Calculated properties

| compound | system | functional | remark | result |
|---|---|---|---|---|
| gaseous SiH3(NCO) | name: (isocyanato)silane | ωB97M-V//ωB97X-D3(BJ) | the ion is at best metastable | C-centred 2p character of the orbital holding the additional electron in the structurally relaxed anion 27 %; O-centred 2p character of the orbital holding the additional electron in the structurally relaxed anion 21 %; N-centred 2p character of the orbital holding the additional electron in the structurally relaxed anion 19 %; C-centred 2s character of the orbital holding the additional electron in the structurally relaxed anion 15 %; fraction of the relaxed anion's excess-electron orbital outside the occupied free-atom shells 14 %; root-mean-square (RMS) radius of the orbital occupied by the extra electron in the geometry-optimized anion 1.8 Å |
| gaseous SnMe3(acac) | name: (acetylacetonato)trimethyltin | ωB97M-V//ωB97X-D3(BJ) | - | C-centred 2p character of the orbital holding the additional electron in the structurally relaxed anion 64 %; O-centred 2p character of the orbital holding the additional electron in the structurally relaxed anion 22 %; H-centred 1s character of the orbital holding the additional electron in the structurally relaxed anion 9 %; fraction of the relaxed anion's excess-electron orbital outside the occupied free-atom shells 5 %; root-mean-square (RMS) radius of the orbital occupied by the extra electron in the geometry-optimized anion 2.1 Å |
| gaseous Ru(cod)(CO)2 | name: dicarbonyl(1,5-cyclooctadiene)ruthenium | ωB97M-V//ωB97X-D3(BJ) | - | C-centred 2p character of the orbital holding the additional electron in the structurally relaxed anion 56 %; Ru-centred 4d character of the orbital holding the additional electron in the structurally relaxed anion 16 %; O-centred 2p character of the orbital holding the additional electron in the structurally relaxed anion 12 %; fraction of the relaxed anion's excess-electron orbital outside the occupied free-atom shells 5 %; root-mean-square (RMS) radius of the orbital occupied by the extra electron in the geometry-optimized anion 2.3 Å |
| gaseous MeCp | name: methylcyclopentadienyl radical | ωB97M-V//ωB97X-D3(BJ) | - | C-centred 2p character of the orbital holding the additional electron in the structurally relaxed anion 96 %; root-mean-square (RMS) radius of the orbital occupied by the extra electron in the geometry-optimized anion 1.8 Å |
| gaseous RhCp(C2H4)(CO) | name: carbonyl(cyclopentadienyl)(ethylene)rhodium | ωB97M-V//ωB97X-D3(BJ) | - | C-centred 2p character of the orbital holding the additional electron in the structurally relaxed anion 40 %; Rh-centred 4d character of the orbital holding the additional electron in the structurally relaxed anion 38 %; C-centred 2s character of the orbital holding the additional electron in the structurally relaxed anion 8 %; O-centred 2p character of the orbital holding the additional electron in the structurally relaxed anion 8 %; fraction of the relaxed anion's excess-electron orbital outside the occupied free-atom shells 4 %; root-mean-square (RMS) radius of the orbital occupied by the extra electron in the geometry-optimized anion 2.2 Å |
| gaseous InMe3(py) | name: trimethyl(pyridine)indium | ωB97M-V//ωB97X-D3(BJ) | - | C-centred 2p character of the orbital holding the additional electron in the structurally relaxed anion 72 %; N-centred 2p character of the orbital holding the additional electron in the structurally relaxed anion 25 %; root-mean-square (RMS) radius of the orbital occupied by the extra electron in the geometry-optimized anion 2.0 Å |
| gaseous Mo(CO)5 | name: pentacarbonylmolybdenum | ωB97M-V//ωB97X-D3(BJ) | - | C-centred 2p character of the orbital holding the additional electron in the structurally relaxed anion 46 %; Mo-centred 4d character of the orbital holding the additional electron in the structurally relaxed anion 21 %; O-centred 2p character of the orbital holding the additional electron in the structurally relaxed anion 18 %; Mo-centred 5s character of the orbital holding the additional electron in the structurally relaxed anion 5 %; fraction of the relaxed anion's excess-electron orbital outside the occupied free-atom shells 6 %; root-mean-square (RMS) radius of the orbital occupied by the extra electron in the geometry-optimized anion 2.2 Å |